Simulation summary

LAK on r2SCAN geometries gives an In atom (bonded to 5 O; 3.21 Å from the defect) at interstitial H (charge -1; as H on metal; nearest metals In at 1.9 Å, In at 1.9 Å, Ga at 2.3 Å, In at 3.2 Å and Ga at 3.3 Å) in amorphous indium-gallium oxide (2:1 In:Ga) (remark: such values missed their lab check, which had only other elements; a learned potential made the glass; usually not the lowest form at this charge) a ¹¹⁵In quadrupolar coupling constant C_Q of 198 MHz.
r2SCAN predicts that an In atom (bonded to 5 O; to 6 O without the defect; 2.63 Å from the defect) at an O vacancy (charge +2; the missing O was bonded to 3 In; nearest metals In at 2.5 Å, In at 2.6 Å, In at 2.6 Å, In at 3.4 Å and In at 3.4 Å) in amorphous indium-zinc oxide (5:1 In:Zn) (remark: such values missed their lab check, which had only other elements; a learned potential made the glass) has a ¹¹⁵In quadrupolar coupling constant C_Q of 380 MHz and an asymmetry η$_Q$ of the quadrupole coupling tensor of 0.31.
HSE06 on r2SCAN geometries gives an In atom (bonded to 6 O at 2.12 to 2.33 Å) in amorphous indium-zinc oxide (2:1 In:Zn) (defect-free, quenched sample 5) (remark: such values missed their lab check, which had only other elements; a learned potential made the glass) a ¹¹⁵In quadrupolar coupling constant C_Q of -165 MHz.
r2SCAN predicts that an In atom (bonded to 4 O; to 5 O without the defect; 2.61 Å from the defect) at an O vacancy (charge 0; the missing O was bonded to 2 In and 1 Ga; nearest metals In at 1.7 Å, Ga at 1.8 Å, In at 2.6 Å, Zn at 3.7 Å and Ga at 3.8 Å) in non-crystalline In–Ga–Zn oxide with [In]:[Ga]:[Zn] = 10:1:1 (remark: such values missed their lab check, which had only other elements; a learned potential made the glass) has a ¹¹⁵In quadrupolar coupling constant C_Q of -310 MHz and an asymmetry η$_Q$ of the quadrupole coupling tensor of 0.76.